First-principles data

C54-TiSi2, Ge at the Ti position by PBEsol (remark: not checked against measurements) → hydrostatic strain-induced shift in formation energy at ΔV/V = -1.5% 67 meV, hydrostatic strain-induced shift in formation energy at ΔV/V = +1.5% -74 meV, formation energy shift under -2% in-plane biaxial strain on (001) -62 meV, formation energy shift under +2% in-plane biaxial strain on (001) -49 meV, formation energy change ΔE_form (uniaxial stress ∥ [100], -1% strain) -38 meV, formation energy change ΔE_form (uniaxial stress ∥ [100], +1% strain) 18 meV
wurtzite GaN, vacancy on the N sublattice complexed with interstitial H, in its lowest form at each charge by HSE06 (remark: not checked against measurements) → formation energy relative to the unstrained crystal at -1.5% hydrostatic volume strain, defect charge 0 32 meV, formation energy relative to the unstrained crystal at +1.5% hydrostatic volume strain, defect charge 0 -40 meV, E_form(ε_biax = -2%) − E_form(ε_biax = 0), (001) plane, q = 0 79 meV, E_form(ε_biax = +2%) − E_form(ε_biax = 0), (001) plane, q = 0 -162 meV, change in defect formation energy at -1% strain under uniaxial stress along [100] for charge state 0, most favorable orientation -21 meV, change in defect formation energy at +1% strain under uniaxial stress along [100] for charge state 0, most favorable orientation -47 meV
CuAu-I ordered In0.5Ga0.5As, vacancy on the Ga sublattice complexed with interstitial H, an ordered alloy, in its lowest form at each charge by HSE06 (remark: not checked against measurements) → formation energy relative to the unstrained crystal at -1.5% hydrostatic volume strain, defect charge 0 -28 meV, formation energy relative to the unstrained crystal at +1.5% hydrostatic volume strain, defect charge 0 -18 meV, E_form(ε_biax = -2%) − E_form(ε_biax = 0), (001) plane, q = 0 -41 meV, E_form(ε_biax = +2%) − E_form(ε_biax = 0), (001) plane, q = 0 -142 meV, strain-induced shift in formation energy for the lowest-energy defect orientation, uniaxial stress along tetragonal [100], -1% strain, q = 0 -15 meV, strain-induced shift in formation energy for the lowest-energy defect orientation, uniaxial stress along tetragonal [100], +1% strain, q = 0 -36 meV
fcc Pt, Ta at a substitutional site by PBEsol (remark: this method missed its lab check) → hydrostatic strain-induced shift in formation energy at ΔV/V = -1.5% 44 meV, hydrostatic strain-induced shift in formation energy at ΔV/V = +1.5% -42 meV, formation energy shift under -2% in-plane biaxial strain on (111) 105 meV, formation energy shift under +2% in-plane biaxial strain on (111) 18 meV, formation energy change ΔE_form (uniaxial stress ∥ [100], -1% strain) 6 meV, formation energy change ΔE_form (uniaxial stress ∥ [100], +1% strain) -4 meV
L12 Al3Sc, Cu at the Al position by PBEsol (remark: not checked against measurements) → hydrostatic strain-induced shift in formation energy at ΔV/V = -1.5% -35 meV, hydrostatic strain-induced shift in formation energy at ΔV/V = +1.5% 34 meV, E_f(ε) − E_f(0) for biaxial strain ε = -2% in the (001) plane, most favorable orientation -94 meV, E_f(ε) − E_f(0) for biaxial strain ε = +2% in the (001) plane, most favorable orientation 41 meV, formation energy at -1% strain under [100] uniaxial stress relative to the unstrained crystal, energetically most favourable orientation -28 meV, formation energy at +1% strain under [100] uniaxial stress relative to the unstrained crystal, energetically most favourable orientation 8 meV
δ-TiN, In at the Ti position by PBEsol (remark: not checked against measurements) → hydrostatic strain-induced shift in formation energy at ΔV/V = -1.5% 196 meV, hydrostatic strain-induced shift in formation energy at ΔV/V = +1.5% -191 meV, formation energy shift under -2% in-plane biaxial strain on (001) 419 meV, formation energy shift under +2% in-plane biaxial strain on (001) -409 meV, formation energy change ΔE_form (uniaxial stress ∥ [100], -1% strain) 86 meV, formation energy change ΔE_form (uniaxial stress ∥ [100], +1% strain) -86 meV
monoclinic HfO2, native O interstitial complexed with a native O interstitial, in its lowest form at each charge by HSE06 (remark: not checked against measurements) → variation in defect formation energy with Fermi level at the top of the valence band, charge state +2, isotropic volume change of -1.5% 166 meV, variation in defect formation energy with Fermi level at the top of the valence band, charge state +2, isotropic volume change of +1.5% -182 meV, change in defect formation energy at -2% biaxial strain in the (001) plane for charge state +2, with the Fermi level at the VBM 159 meV, change in defect formation energy at +2% biaxial strain in the (001) plane for charge state +2, with the Fermi level at the VBM -178 meV, strain-induced shift in formation energy for charge state q = +2 with EF at the valence band maximum, uniaxial stress along [100], ε = -1% 8 meV, strain-induced shift in formation energy for charge state q = +2 with EF at the valence band maximum, uniaxial stress along [100], ε = +1% -10 meV
zinc-blende Si0.5Ge0.5 in F-43m, Cr at the Si position, an ordered alloy, in its lowest form at each charge by HSE06 (remark: not checked against measurements) → variation in defect formation energy with Fermi level at the top of the valence band, charge state -1, isotropic volume change of -1.5% 44 meV, variation in defect formation energy with Fermi level at the top of the valence band, charge state -1, isotropic volume change of +1.5% -47 meV, strain-induced change in formation energy of the defect in charge state -1 with the Fermi level at the valence band maximum, most favourable orientation, (001) biaxial strain of -2% -191 meV, strain-induced change in formation energy of the defect in charge state -1 with the Fermi level at the valence band maximum, most favourable orientation, (001) biaxial strain of +2% -355 meV, change in defect formation energy at -1% strain under uniaxial stress along [110] for charge state -1, most favorable orientation, Fermi level at the VBM -85 meV, change in defect formation energy at +1% strain under uniaxial stress along [110] for charge state -1, most favorable orientation, Fermi level at the VBM -130 meV
Mo in Im-3m, Mo vacancy by PBEsol (remark: this method missed its lab check) → hydrostatic strain-induced shift in formation energy at ΔV/V = -1.5% -165 meV, hydrostatic strain-induced shift in formation energy at ΔV/V = +1.5% 147 meV, formation energy shift under -2% in-plane biaxial strain on (110) -299 meV, formation energy shift under +2% in-plane biaxial strain on (110) 164 meV, formation energy change ΔE_form (uniaxial stress ∥ [100], -1% strain) -59 meV, formation energy change ΔE_form (uniaxial stress ∥ [100], +1% strain) 43 meV
Al in Fm-3m, Li on Al's site by PBEsol (remark: this method missed its lab check) → hydrostatic strain-induced shift in formation energy at ΔV/V = -1.5% -8 meV, hydrostatic strain-induced shift in formation energy at ΔV/V = +1.5% 6 meV, formation energy shift under -2% in-plane biaxial strain on (111) 0 meV, formation energy shift under +2% in-plane biaxial strain on (111) 18 meV, formation energy change ΔE_form (uniaxial stress ∥ [100], -1% strain) 2 meV, formation energy change ΔE_form (uniaxial stress ∥ [100], +1% strain) 6 meV
NiSi2 in Fm-3m, Pt at the Ni position by PBEsol (remark: not checked against measurements) → hydrostatic strain-induced shift in formation energy at ΔV/V = -1.5% 140 meV, hydrostatic strain-induced shift in formation energy at ΔV/V = +1.5% -132 meV, formation energy shift under -2% in-plane biaxial strain on (001) 103 meV, formation energy shift under +2% in-plane biaxial strain on (001) -113 meV, formation energy change ΔE_form (uniaxial stress ∥ [100], -1% strain) 14 meV, formation energy change ΔE_form (uniaxial stress ∥ [100], +1% strain) -16 meV
rock-salt TiC, S at the Ti position by PBEsol (remark: not checked against measurements) → hydrostatic strain-induced shift in formation energy at ΔV/V = -1.5% 47 meV, hydrostatic strain-induced shift in formation energy at ΔV/V = +1.5% -53 meV, formation energy shift under -2% in-plane biaxial strain on (001) 87 meV, formation energy shift under +2% in-plane biaxial strain on (001) -118 meV, formation energy change ΔE_form (uniaxial stress ∥ [100], -1% strain) 20 meV, formation energy change ΔE_form (uniaxial stress ∥ [100], +1% strain) -22 meV